{"compound": "Li1 S4 Zr2", "space_group": "C2/m, monoclinic", "system": "-3.6% biaxial strain parallel to (100), zero out-of-plane strain", "method": "vdW-DF-cx", "density of states within about 0.2 eV of the Fermi energy [states/eV per atom]": 0.288}